tetragonal HfSnO₄ (#115) was studied in GW (G₀W₀@LDA), where its theoretical minimum direct energy gap equals 3.248 eV.